First-principles data

gas-phase dissociation TiF4(thf)⁻ → TiF3(thf)⁻ (as loosely held pieces) + F, thf: tetrahydrofuran by ωB97M-V//ωB97X-D3(BJ) (remark: not checked against measurements; a ground state's spin is unsure) -> dissociation energy at 0 K 6.28 eV
the gas-phase dissociation InH2(NHMe)⁺ → InH2 + NHMe⁺ (rearranged) by ωB97M-V//ωB97X-D3(BJ) (remark: not checked against measurements) -> dissociation energy at 0 K 1.07 eV
PH3 loss from the weakly bound gas-phase complex GeCl2(PH3)⁻ to give GeCl2⁻ by ωB97M-V//ωB97X-D3(BJ) (remark: not checked against measurements) -> dissociation energy at 0 K 0.16 eV
dissociation of MgS⁺ into Mg and S⁺ in the gas phase by ωB97M-V//ωB97X-D3(BJ) (remark: not checked against measurements) -> dissociation energy at 0 K 4.76 eV
the gas-phase dissociation SnOCl2⁻ → SnCl2⁻ + O by ωB97M-V//ωB97X-D3(BJ) (remark: not checked against measurements) -> dissociation energy at 0 K 3.66 eV
gas-phase dissociation 1-C4F8⁻ → CF3CFCFCF2⁻ + F, parent molecule: octafluoro-1-butene by ωB97M-V//ωB97X-D3(BJ) (remark: not checked against measurements) -> dissociation energy at 0 K 2.84 eV
the gas-phase dissociation GaCl2(NHtBu)⁺ → GaCl(NHtBu)⁺ + Cl by ωB97M-V//ωB97X-D3(BJ) (remark: not checked against measurements; the ion is at best metastable) -> dissociation energy at 0 K 2.58 eV
gas-phase elimination of the SiH3⁻ anion from V(SiH3)Cl3⁻ to leave VCl3 by ωB97M-V//ωB97X-D3(BJ) (remark: not checked against measurements) -> dissociation energy at 0 K 3.59 eV
gas-phase dissociation ZrF4(PH3)⁺ (in loosely held pieces) → ZrF4⁺ + PH3 by ωB97M-V//ωB97X-D3(BJ) (remark: not checked against measurements) -> dissociation energy at 0 K 4.44 eV
the gas-phase dissociation WO2(NEtMe)2⁻ → WO(NEtMe)2 + O⁻ by ωB97M-V//ωB97X-D3(BJ) (remark: not checked against measurements) -> dissociation energy at 0 K 6.19 eV
Rh(OAc)2⁺ + NH2 dissociation channel of isolated Rh(NH2)(OAc)2⁺ by ωB97M-V//ωB97X-D3(BJ) (remark: not checked against measurements; a ground state's spin is unsure) -> dissociation energy at 0 K 2.48 eV
gas-phase bond cleavage in SeHCl⁻ yielding SeCl + H⁻ by ωB97M-V//ωB97X-D3(BJ) (remark: not checked against measurements) -> dissociation energy at 0 K 3.89 eV
gas-phase dissociation VCl3(NHMe)⁻ → VCl2(NHMe)⁻ + Cl by ωB97M-V//ωB97X-D3(BJ) (remark: not checked against measurements) -> dissociation energy at 0 K 4.43 eV
BHBr2⁻(g) → BBr2⁻(g) + H(g) by ωB97M-V//ωB97X-D3(BJ) (remark: not checked against measurements) -> dissociation energy at 0 K 3.27 eV
gas-phase dissociation InMeI⁺ → InI + CH3⁺ by ωB97M-V//ωB97X-D3(BJ) (remark: not checked against measurements) -> dissociation energy at 0 K 3.77 eV
gas-phase bond cleavage in SbHCl⁻ yielding SbCl + H⁻ by ωB97M-V//ωB97X-D3(BJ) (remark: not checked against measurements) -> dissociation energy at 0 K 3.40 eV